Calculated properties

## ordered Ge₀.₂₅Si₀.₇₅O₂ (P4̄m2)
GGA-PBEsol results
average volume per atom: 18 Å3/atom